First-principles data

tetragonal Ag₃AsSe₄ in I4̄2m | GW (G0W0@HSE06) | calculated smallest valence-to-conduction band separation at the same k-point 0.94 eV